First-principles data

When IrO2 (iridium(IV) oxide) (P42/mnm) is calculated with r2SCAN, for the best-conducting or the mean polarisation, the lowest plasmon energy ħω_p (highest-conductivity or averaged polarization) is 8.63 eV. When Sr2As (I4/mmm) is calculated with r2SCAN+rVV10, for the best-conducting or the mean polarisation (remark: above a zero of ε1 at 0.69 eV that is too damped to count), the lowest plasmon energy ħω_p (highest-conductivity or averaged polarization) is 9.97 eV.